compound & symmetry & case & functional & remark & result & measured \\
\hline
ZrKS$_{2}$ & No. 166 & (10$\bar{1}$7) face & r2SCAN+rVV10 & - & surface energy γ 0.6 J/m2 & - \\
AgMg2InTe4 & I-42m & P on Te's site & r2SCAN+rVV10, against HSE06's band edges & - & E$_{A}$ − E$_{V}$ 0.56 eV; ionization energy of the deepest defect level, measured from the nearer band edge 0.56 eV; defect emission peak energy 1.27 eV; classical capture barrier 1.76 eV & - \\
rock-salt MgSe & - & - & r2SCAN+rVV10 & - & cell volume per atom 20 Å3/atom & - \\
Ga$_{5}$MnV & No. 65 & - & r2SCAN meta-GGA & - & net magnetic moment μ 0.4 μB per atom & - \\
MoSb$_{2}$Se & No. 14 & (001) face & r2SCAN meta-GGA & on the Se side of (001), next to Sb & kinetic barrier to dissociation of surface-bound NH$_{3}$ with the r2SCAN meta-GGA 1.08 eV; r2SCAN activation energy for NH$_{3}$ dissociation from the gas phase 0.75 eV; r²SCAN co-adsorption energy of adjacent NH$_{3}$ fragments 0.20 eV; DFT-r2SCAN transition-state energy for bond cleavage in NH$_{3}$ 0.745 eV & - \\
Cu$_{2}$As$_{2}$O$_{7}$ & No. 12 & - & r2SCAN meta-GGA & - & ΔE$_{f}$ -1.1 eV atom⁻¹ & - \\
In$_{15}$ScSb$_{16}$ & No. 8 & (001) face & r2SCAN+rVV10 & - & surface energy γ 0.5 J/m2 & - \\
kyawthuite (BiSbO$_{4}$) & - & - & DD-r2SCANH with spin-orbit coupling & - & theoretical band gap E$_{g}$ 4.8 eV & - \\
Ti$_{5}$HfN$_{5}$ & No. 12 & dilute Y dopant & r2SCAN meta-GGA & - & Y solution enthalpy 0.54 eV; solution energy of Y referenced to its chemical potential at saturation 1.24 eV; relaxation volume of the Y solute 8.9 Å³ & - \\
CdSiN$_{2}$ & No. 33 & - & HSE06 with spin-orbit coupling where it matters, over all directions & - & effective mass of electrons 0.35 mₑ & - \\
In$_{23}$PtSc$_{8}$ & No. 123 & - & r2SCAN meta-GGA & - & B$_{0}$ 70 GPa & - \\
Ag2ZnGeTeS3 & Cm & (021) surface & r2SCAN+rVV10 & - & surface energy γ 0.5 J/m2 & - \\
NiCeC$_{2}$ & No. 38 & (100) face & r2SCAN meta-GGA & - & surface energy γ 1.6 J/m2 & - \\
Zn16Si7CO40 & Cm & (22-1) surface & r2SCAN meta-GGA & - & surface energy γ 0.7 J/m2 & - \\
ZnAuCu$_{4}$ & No. 11 & (010) face, slab: large & BEEF-vdW, on RPBE's structures & - & H adsorption energy (BEEF-vdW) 0.10 eV; S adsorption energy (BEEF-vdW) -1.10 eV; E$_{ads}$(H) − E$_{ads}$(S) (BEEF-vdW) 1.20 eV & - \\
AlZr$_{3}$C$_{2}$ & No. 164 & - & r2SCAN+rVV10 & - & net magnetic moment μ 0.0 μB per atom & - \\
Sn$_{3}$Ca$_{2}$O$_{8}$ & No. 12 & - & r2SCAN+U, scaled to measurement & - & r²SCAN+U emission energy E$_{em}$ of Mn²⁺ 2.04 eV & - \\
Pd$_{5}$Li$_{7}$ & No. 12 & (10$\bar{1}$) face & BEEF-vdW, on RPBE's structures & - & H adsorption energy (BEEF-vdW) -0.43 eV; S adsorption energy (BEEF-vdW) -2.22 eV; E$_{ads}$(H) − E$_{ads}$(S) (BEEF-vdW) 1.79 eV & - \\
MnPt4Cu3 & I4/mmm & neutral Mn vacancy & r2SCAN meta-GGA & - & vacancy-induced change in total magnetic moment 4.67 μB & - \\
Zn$_{2}$Na$_{2}$Se$_{3}$ & No. 15 & - & r2SCAN+rVV10 & - & cell volume per atom 23 Å3/atom & - \\
Sr7Mn6O19 & C2/m & - & HSE06 hybrid DFT & - & theoretical band gap E$_{g}$ 3.7 eV & - \\
Hg$_{4}$AgSe$_{5}$ & No. 160 & - & r2SCAN meta-GGA & - & cell volume per atom 29 Å3/atom & - \\
Au$_{4}$CdGe$_{2}$S$_{7}$ & No. 9 & - & r2SCAN meta-GGA & - & ΔE$_{f}$ -0.2 eV atom⁻¹ & - \\
ferroelectric perovskite TiCdO$_{3}$ & No. 33 & - & r2SCAN meta-GGA & - & density 6.27 g/cm³; formation energy ΔE$_{cp}$ relative to the most competing phases 26 meV per atom; cohesive energy 5.38 eV atom⁻¹ & TiCdO3 (orthorhombic, Pnma): density 6.5 g/cm³ (298 K) \\